crystal; symmetry; functional; mean H–neighbor distance (4 nearest neighbors) [angstrom]
Cs4HFI2; #65; DFT-PBE; 3.048